Simulation summary

* In2ScAlN4 (space group P3m1): DFT (r2SCAN) calculated Eg (direct) 1.211 eV
* RuCoTiSi6 (space group Imm2): DFT (PBE) crystallographic density Dx 4.784 g/cm3, cell parameter a 3.699 angstrom
* SrCaRu2O6 (space group I-42m), +2.4% (001) biaxial strain: MACE-MPA-0 (machine-learned potential) mean atomic volume 12 Å^3/atom
* HfZrNb2N4 (space group Pmmm): MACE-MPA-0 (machine-learned potential) mean atomic volume 12 Å^3/atom